Simulation summary

* tetragonal PtLa$_8$Ge$_5$ (space group No. 82), V$_{La}$ (q = 0) defect (9-fold site), 28-atom simulation cell: DFT-r2SCAN mean outward displacement of first-shell atoms from the defect site -0.014 Å, greatest distance moved by any host atom 0.527 Å